Crystal & Space group & Theory & Shortest bond length from Cd to its first coordination sphere [Å] & Longest Cd–X distance (X = first-shell neighbor) [Å] \\
\hline
CdSbP & C2 & hybrid DFT (HSE06) & 2.656 & 2.947 \\
Cd₂Si₂PSbAs₂ & C2 & hybrid DFT (HSE06) & 2.563 & 2.796 \\
Ti10CdIn & C2/m & DFT (r2SCAN) & 2.941 & 2.965 \\
CuCd2InSe4 & Cm & DFT (r2SCAN) & 2.595 & 2.691 \\
Ca₂CdIBr₅ & Cm & r2SCAN+D3(BJ) & 2.820 & 2.950 \\